orthorhombic Pb2PtO4 [Pbam, No. 55] was studied in DFT (r2SCAN), where its Pb 6s PDOS per atom integrated over occupied states equals 1.7, its Pb 6s-band center vs. VBM (occupied states) equals -6.56 eV, its Pb 6p PDOS per atom integrated over occupied states equals 1.1, its Pb 6p-band center vs. VBM (occupied states) equals -3.50 eV, its Pt 5d PDOS per atom integrated over occupied states equals 7.6 and its Pt 5d-band center vs. VBM (occupied states) equals -4.01 eV.
Within r2SCAN+rVV10, K2CdPo2 [Ibam] is found to have a K 3p PDOS per atom integrated over occupied states of 6.0, a K 3p-band center vs. VBM (occupied states) of -13.97 eV, a Cd 4d PDOS per atom integrated over occupied states of 10, a Cd 4d-band center vs. VBM (occupied states) of -8.29 eV, a Po 6p PDOS per atom integrated over occupied states of 5.2 and a Po 6p-band center vs. VBM (occupied states) of -1.10 eV.
orthorhombic Sc6Co2Ag [Immm, No. 71] was studied in DFT (r2SCAN), where its Sc 3d PDOS per atom integrated over occupied states equals 1.9, its centre of gravity of the occupied Sc 3d states with respect to the Fermi energy equals -1.36 eV, its Co 3d PDOS per atom integrated over occupied states equals 8.0, its centre of gravity of the occupied Co 3d states with respect to the Fermi energy equals -1.81 eV, its Ag 4d PDOS per atom integrated over occupied states equals 9.7 and its centre of gravity of the occupied Ag 4d states with respect to the Fermi energy equals -5.30 eV.
tetragonal Ca2Mg5As3N2 [I4/mmm, No. 139] was studied in DFT (r2SCAN), where its As 4s PDOS per atom integrated over occupied states equals 1.8, its centre of gravity of the occupied As 4s states with respect to the Fermi energy equals -9.72 eV, its As 4p PDOS per atom integrated over occupied states equals 4.9, its centre of gravity of the occupied As 4p states with respect to the Fermi energy equals -1.44 eV, its N 2p PDOS per atom integrated over occupied states equals 5.0 and its centre of gravity of the occupied N 2p states with respect to the Fermi energy equals -2.26 eV.
Within DFT (r2SCAN), monoclinic Ba2Pd6CuSb [C2/m, No. 12] is found to have a Ba 5p PDOS per atom integrated over occupied states of 6.0, a centre of gravity of the occupied Ba 5p states with respect to the Fermi energy of -13.37 eV, a Pd 4d PDOS per atom integrated over occupied states of 9.5, a centre of gravity of the occupied Pd 4d states with respect to the Fermi energy of -2.58 eV, a Cu 3d PDOS per atom integrated over occupied states of 9.8 and a centre of gravity of the occupied Cu 3d states with respect to the Fermi energy of -2.31 eV.
Within DFT (r2SCAN), tetragonal Sr2Ir3AgSb4 [P-4m2, No. 115] is found to have an Ir 5d PDOS per atom integrated over occupied states of 8.3, a centre of gravity of the occupied Ir 5d states with respect to the Fermi energy of -2.62 eV, an Ag 4d PDOS per atom integrated over occupied states of 9.8, a centre of gravity of the occupied Ag 4d states with respect to the Fermi energy of -5.50 eV, a Sb 5s PDOS per atom integrated over occupied states of 1.6 and a centre of gravity of the occupied Sb 5s states with respect to the Fermi energy of -10.15 eV.
Rb3KSb2O5 [Cm] was studied in DFT (r2SCAN), where its Sb 5p PDOS per atom integrated over occupied states equals 1.8, its Sb 5p-band center vs. VBM (occupied states) equals -2.78 eV, its O 2p PDOS per atom integrated over occupied states equals 5.1 and its O 2p-band center vs. VBM (occupied states) equals -1.75 eV.
Within DFT (r2SCAN), tetragonal LaNi4Si4 [I4/m, No. 87] is found to have a La 5d PDOS per atom integrated over occupied states of 2.2, a centre of gravity of the occupied La 5d states with respect to the Fermi energy of -2.82 eV, a La 4f PDOS per atom integrated over occupied states of 0.2, a centre of gravity of the occupied La 4f states with respect to the Fermi energy of -2.51 eV, a Ni 3d PDOS per atom integrated over occupied states of 8.9 and a centre of gravity of the occupied Ni 3d states with respect to the Fermi energy of -2.77 eV.
tetragonal Lu2CuO4 [I4/mmm, No. 139] was studied in r2SCAN+U, where its Lu 5d PDOS per atom integrated over occupied states equals 1.2, its Lu 5d-band center vs. VBM (occupied states) equals -3.14 eV, its Lu 4f PDOS per atom integrated over occupied states equals 14, its Lu 4f-band center vs. VBM (occupied states) equals -2.30 eV, its Cu 3d PDOS per atom integrated over occupied states equals 9.2 and its Cu 3d-band center vs. VBM (occupied states) equals -3.99 eV.
Within r2SCAN+rVV10, Sb2Se [C2/m] is found to have a Sb 5s PDOS per atom integrated over occupied states of 1.8, a centre of gravity of the occupied Sb 5s states with respect to the Fermi energy of -9.23 eV, a Sb 5p PDOS per atom integrated over occupied states of 3.0, a centre of gravity of the occupied Sb 5p states with respect to the Fermi energy of -3.67 eV, a Se 4p PDOS per atom integrated over occupied states of 4.4 and a centre of gravity of the occupied Se 4p states with respect to the Fermi energy of -3.25 eV.
Within r2SCAN+U+rVV10, monoclinic Mo3SeCl7 [Cm, No. 8] is found to have a Mo 4d PDOS per atom integrated over occupied states of 4.7, a Mo 4d-band center vs. VBM (occupied states) of -2.54 eV, a Se 4p PDOS per atom integrated over occupied states of 4.2, a Se 4p-band center vs. VBM (occupied states) of -2.18 eV, a Cl 3p PDOS per atom integrated over occupied states of 5.4 and a Cl 3p-band center vs. VBM (occupied states) of -3.16 eV.
Within r2SCAN+rVV10, triclinic C4H9NO2S [P-1, No. 2] is found to have a C 2p PDOS per atom integrated over occupied states of 2.6, a C 2p-band center vs. VBM (occupied states) of -5.38 eV, a H 1s PDOS per atom integrated over occupied states of 0.6, a H 1s-band center vs. VBM (occupied states) of -6.01 eV, an O 2p PDOS per atom integrated over occupied states of 4.7 and an O 2p-band center vs. VBM (occupied states) of -3.32 eV.
Within DFT (r2SCAN), tetragonal TiVIr6 [P4/mmm, No. 123] is found to have a Ti 3d PDOS per atom integrated over occupied states of 2.8, a centre of gravity of the occupied Ti 3d states with respect to the Fermi energy of -2.77 eV, a V 3d PDOS per atom integrated over occupied states of 3.8, a centre of gravity of the occupied V 3d states with respect to the Fermi energy of -2.59 eV, an Ir 5d PDOS per atom integrated over occupied states of 7.9 and a centre of gravity of the occupied Ir 5d states with respect to the Fermi energy of -3.55 eV.
La2RhGe2 [C2/m] was studied in DFT (r2SCAN), where its Ge 4s PDOS per atom integrated over occupied states equals 1.4, its centre of gravity of the occupied Ge 4s states with respect to the Fermi energy equals -8.39 eV, its Ge 4p PDOS per atom integrated over occupied states equals 2.8 and its centre of gravity of the occupied Ge 4p states with respect to the Fermi energy equals -2.36 eV.
orthorhombic K2ZnGeO4 [Pca2_1, No. 29] was studied in DFT (r2SCAN), where its K 3p PDOS per atom integrated over occupied states equals 6.0, its K 3p-band center vs. VBM (occupied states) equals -11.87 eV, its Zn 3d PDOS per atom integrated over occupied states equals 9.9, its Zn 3d-band center vs. VBM (occupied states) equals -3.87 eV, its Ge 4s PDOS per atom integrated over occupied states equals 0.5 and its Ge 4s-band center vs. VBM (occupied states) equals -6.57 eV.
monoclinic Tl2ThI4Br2 [C2/m, No. 12] was studied in r2SCAN+rVV10, where its I 5p PDOS per atom integrated over occupied states equals 5.2, its I 5p-band center vs. VBM (occupied states) equals -1.17 eV, its Br 4p PDOS per atom integrated over occupied states equals 5.3 and its Br 4p-band center vs. VBM (occupied states) equals -1.72 eV.
triclinic CaAl2SiO6 [P1, No. 1] was studied in DFT (r2SCAN), where its Al 3p PDOS per atom integrated over occupied states equals 0.7, its Al 3p-band center vs. VBM (occupied states) equals -3.80 eV, its Si 3p PDOS per atom integrated over occupied states equals 0.9, its Si 3p-band center vs. VBM (occupied states) equals -4.63 eV, its O 2p PDOS per atom integrated over occupied states equals 5.2 and its O 2p-band center vs. VBM (occupied states) equals -2.66 eV.
Within r2SCAN+rVV10, orthorhombic Ba2ErInS5 [Cmc2_1, No. 36] is found to have a Ba 5p PDOS per atom integrated over occupied states of 6.0, a Ba 5p-band center vs. VBM (occupied states) of -11.61 eV, an Er 5d PDOS per atom integrated over occupied states of 1.8, an In 5s PDOS per atom integrated over occupied states of 0.9, an In 5s-band center vs. VBM (occupied states) of -6.16 eV and an In 5p PDOS per atom integrated over occupied states of 1.6.
hexagonal CaAuSi [P-6m2, No. 187] was studied in DFT (r2SCAN), where its Au 5d PDOS per atom integrated over occupied states equals 9.6, its centre of gravity of the occupied Au 5d states with respect to the Fermi energy equals -5.34 eV, its Si 3p PDOS per atom integrated over occupied states equals 3.6 and its centre of gravity of the occupied Si 3p states with respect to the Fermi energy equals -2.57 eV.
RbPuSiS4 [P-1] was studied in r2SCAN+rVV10, where its Rb 4p PDOS per atom integrated over occupied states equals 6.0, its Rb 4p-band center vs. VBM (occupied states) equals -10.94 eV, its Pu 6d PDOS per atom integrated over occupied states equals 1.9, its Pu 5f PDOS per atom integrated over occupied states equals 5.3, its Pu 5f-band center vs. VBM (occupied states) equals -0.64 eV and its Si 3p PDOS per atom integrated over occupied states equals 2.2.
triclinic C11H11CdNO5 [P-1, No. 2] was studied in r2SCAN+rVV10, where its C 2p PDOS per atom integrated over occupied states equals 2.6, its C 2p-band center vs. VBM (occupied states) equals -4.61 eV, its O 2p PDOS per atom integrated over occupied states equals 4.8 and its O 2p-band center vs. VBM (occupied states) equals -2.91 eV.
Ag2Te4O11 [P-1] was studied in DFT (r2SCAN), where its Ag 4d PDOS per atom integrated over occupied states equals 9.9, its Ag 4d-band center vs. VBM (occupied states) equals -1.20 eV, its Te 5s PDOS per atom integrated over occupied states equals 1.1, its Te 5s-band center vs. VBM (occupied states) equals -9.37 eV, its Te 5p PDOS per atom integrated over occupied states equals 1.5 and its Te 5p-band center vs. VBM (occupied states) equals -5.76 eV.
Ni5Al6 [Immm] was studied in DFT (r2SCAN), where its Ni 3d PDOS per atom integrated over occupied states equals 9.0, its centre of gravity of the occupied Ni 3d states with respect to the Fermi energy equals -2.47 eV, its Al 3p PDOS per atom integrated over occupied states equals 2.3 and its centre of gravity of the occupied Al 3p states with respect to the Fermi energy equals -4.30 eV.
monoclinic C6H16Cl2N2 [P2_1/c, No. 14] was studied in r2SCAN+rVV10, where its Cl 3p PDOS per atom integrated over occupied states equals 5.7 and its Cl 3p-band center vs. VBM (occupied states) equals -0.42 eV.